First-principles data

According to r2SCAN, from the optical spectrum, PrNdTe (space group I4/mmm, no. 139) has a plasma energy of the free electrons of 3.67 eV. According to r2SCAN, from the optical spectrum, Pd13Te3 (space group Fd-3m, no. 227) has a plasma energy of the free electrons of 3.68 eV. At the PBEsol, from the optical spectrum level, Zr5AlSn2 (space group I4/mcm) (wavelength: 633, thickness: 10) shows a plasma energy of the free electrons of 2.37 eV. According to r2SCAN, from the optical spectrum, Ti5AlSb2 (space group I4/mcm, no. 140) has a plasma energy of the free electrons of 2.44 eV. According to r2SCAN, from the optical spectrum, PrPd3Sb2 (space group C2/m, no. 12) has a plasma energy of the free electrons of 2.73 eV. At the r2SCAN, from the optical spectrum level, L12 Ni3Pt (space group Pm-3m) shows a plasma energy of the free electrons of 7.00 eV. According to r2SCAN, from the optical spectrum, TiOF (space group P4/mmm, no. 123) has a plasma energy of the free electrons of 5.20 eV. According to r2SCAN, from the optical spectrum, Sr7In3N2 (space group Cmmm, no. 65) has a plasma energy of the free electrons of 1.97 eV. According to r2SCAN, from the optical spectrum, Y5Co19P12 (space group P-62m, no. 189) has a plasma energy of the free electrons of 1.35 eV. At the r2SCAN, from the optical spectrum level, V3Te (space group Pm-3n, no. 223) shows a plasma energy of the free electrons of 3.78 eV. According to r2SCAN, from the optical spectrum, MAB phase Mn2AlB2 has a plasma energy of the free electrons of 3.83 eV. At the r2SCAN, from the optical spectrum level, TaAu3 (space group P4/mmm, no. 123) shows a plasma energy of the free electrons of 6.53 eV.